## EtCOOH adsorbed on bare W(110), 0.88 intact molecules per nm²
vdW-DF2 results
length of the shortest adsorbate-to-surface C-W bond: 2.27 Å